Simulation summary

compound  symmetry  theory  bulk modulus K [GPa]
UNi2Zn3  Imm2  r²SCAN  122